Calculated properties

With HISS, we obtain for a Si dangling bond (backed by three Si, a model of the Pb1 centre) with added H near the interface of SiO2 on (001)-oriented Si (0.7 angstroms inside the silicon from interface 2) (remark: one site in one model; shallow levels aren't counted; a lower structure may be missing) a charge state of lowest formation energy over the whole Si band gap of 0.00 e.